(001)-oriented fcc Zr surface, t_film = 4.5 Å | LDA (remark: doubtful: it includes the strain energy of another functional's geometry) | γ_surf 1.50 J/m²; vs measured: Zr (α (hcp), P63/mmc): mean surface energy = 1.9 J/m²
(010)-oriented InYB₂N₄ surface (No. 8), t_film = 7.2 Å | PBE | γ_surf 0.02 J/m²
(110)-oriented InSb-I surface, t_film = 11.6 Å | revTPSS (remark: doubtful: it includes the strain energy of another functional's geometry) | γ_surf 0.38 J/m²
In3GaN4 (R3m), (11-20) surface, 5.2 Å film | PET-MAD-S 1.6+D3(BJ) (machine-learned potential) | γ_surf 1.70 J/m²
(010)-oriented ZnGeN₂ surface (No. 14), t_film = 12.7 Å | PBEsol | γ_surf 1.41 J/m²
rock-salt CsCl (Fm-3m), (001) surface, 10.3 Å film | PET-OMAD-S (machine-learned potential) | γ_surf 0.08 J/m²
ilmenite-type MgGeO3 (R-3), (11-20) surface, 7.4 Å film | LDA | γ_surf 1.75 J/m²
(010)-oriented Ge₂N₂O surface (No. 36), t_film = 8.8 Å | PBE+D3(BJ) (remark: doubtful: it includes the strain energy of another functional's geometry) | γ_surf 1.63 J/m²
Sn2SeTe (R-3m), (11-20) surface, 8.7 Å film | r²SCAN (remark: doubtful: it includes the strain energy of another functional's geometry) | γ_surf 0.20 J/m²
(010)-oriented SnGeO₄ surface (No. 18), t_film = 7.7 Å | PBE+D3(BJ) (remark: doubtful: it includes the strain energy of another functional's geometry) | γ_surf 1.65 J/m²
(100)-oriented alpha-CdSO₄ surface, t_film = 13.0 Å | LDA (remark: doubtful: it includes the strain energy of another functional's geometry) | γ_surf 0.56 J/m²
(11-20)-oriented AlGaInP₃ surface (No. 156), t_film = 8.0 Å | PET-OMAD-S (machine-learned potential) | γ_surf 0.80 J/m²
α-PbO2-type GeO2 (Pbcn), (100) surface, 6.5 Å film | PBEsol | γ_surf 1.63 J/m²
α-cristobalite SiO2 (P41212), (001) surface, 7.1 Å film | BKS (force field) | γ_surf 3.12 J/m²; vs measured: SiO2 (amorphous): mean surface energy = 0.26 J/m² (296 K, total surface energy (enthalpy), heat of solution)
(110)-oriented B2 FeCo surface (No. 221), t_film = 12.1 Å | PET-OMat-S (machine-learned potential) | γ_surf 2.31 J/m²
(110)-oriented PbGe surface (No. 216), t_film = 9.1 Å | PBE | γ_surf 0.50 J/m²
(110)-oriented Al₅NiPt₂Ru₂ surface (No. 99), t_film = 4.4 Å | MACE-MPA-0 (machine-learned potential) | γ_surf 1.64 J/m²
(110)-oriented NiPdCoMn surface (No. 25), t_film = 8.5 Å | BLYP (remark: doubtful: it includes the strain energy of another functional's geometry) | γ_surf 1.26 J/m²
(0001)-oriented hcp Ni surface, t_film = 10.2 Å | PBE | γ_surf 1.86 J/m²; vs measured: Ni (Fm-3m): mean surface energy = 1.82 J/m²
Ti5NbN6 (C2/m), (100) surface, 9.0 Å film | PBEsol | γ_surf 2.83 J/m²
CrB4 (Pnnm), (010) surface, 10.9 Å film | PBEsol | γ_surf 4.49 J/m²
InGaN2 (I-42d), (110) surface, 5.1 Å film | PET-OMAD-S (machine-learned potential) | γ_surf 1.66 J/m²
(101)-oriented PtGe₄ surface (No. 125), t_film = 7.6 Å | PET-MAD-S 1.6 (machine-learned potential) | γ_surf 0.43 J/m²
(110)-oriented AlScN₂ surface (No. 123), t_film = 12.9 Å | r²SCAN | γ_surf 1.11 J/m²